Compound & Case & Method & Remark & Result \\
\hline
amorphous HfO$_{2}$ with 6.7×10¹⁴ OH/cm² & reaction O-H* + Mo(NMe2)4 → O-Mo(NMe2)3* + HNMe2 (Mo(NMe2)4 = tetrakis(dimethylamido)molybdenum), slab cell with a surface area of 1.19 nm² & r2SCAN+rVV10 & this method missed its lab check on barriers; a spin crossing wasn't calculated; a structure isn't fully relaxed; its electronic state is in doubt; one patch of a glass that a learned potential made; the path was followed in a higher electronic state & activation barrier (from the adsorbed state) 0.15 eV \\
TiN(100) (clean surface) & reaction [C4H7O]* + Mo(CO)6 → [C4H7O]Mo(CO)5* + CO at a full inhibitor layer of butanal (bound by butanal → C4H7O* + ½ H2; 5.6 per nm²), slab cell with a surface area of 1.78 nm² & r2SCAN+rVV10 & not checked against measurements; an unconfirmed saddle & transition-state energy (relative to the separated reactants) 2.04 eV; activation barrier (from the adsorbed state) 2.59 eV \\